Computed values

With r²SCAN, we obtain for the Ti-C pair (Ti on Al's site and interstitial C) in RuAl (Pm-3m) (CsCl type structure, 108-site supercell, 3.39 Å apart, sharing 2 host neighbours, C beside 2 Al and 4 Ru) a d$_{min}$(C-Al) of 1.93 angstrom.